Simulation summary

the transition structure of aqueous-phase W-O bond cleavage in WO2(OH)-OWO2OH, a cluster representing WO3, by OH⁻ (2 further explicit waters, etchant at 1 mol/L, hydrolysis; at this point: W-O breaks) was studied in ωB97M-V/SMD//B3LYP-D4, where its Wiberg bond order between the central W and the leaving O equals 0.04. Within ωB97M-V/SMD//B3LYP-D4, the second intermediate in W–O bond cleavage of WO2(OH)-OWO2OH (WO3 cluster model) by HF in water (2 further explicit waters, etchant at 1 mol/L, a path on which the metal first binds the new group; at this point: with the bond whole and a new group other than water on the metal) is found to have a Wiberg bond order between the central W and the leaving O of 0.66, an IAO net charge q(W) of the central atom of 2.12 e, a net atomic charge of the leaving O from IAO population analysis of -0.81 e and a Wiberg bond index of the newly formed W–F bond of 0.62.